First-principles data

HSE06 predicts that C11b Cr2Al [I4/mmm] (+2% uniaxial strain along [100]) has a V/N of 12.3 Å^3/atom. LDA predicts that cubic BaO [F-43m] has a V/N of 24.8 Å^3/atom.